DFT results

When SrMgSi in F-43m is calculated with WC (remark: doubtful: it includes the strain energy of another functional's geometry), the Mg2Si–Sr2Si mixing energy (Fm-3m endmembers as reference) is -28.03 meV atom⁻¹. We ran PBEsol+D3(BJ) on Mg1 Si4 Sr7 in P-43m (remark: doubtful: it includes the strain energy of another functional's geometry) and found that its Mg2Si–Sr2Si mixing energy (Fm-3m endmembers as reference) is 33.73 meV atom⁻¹.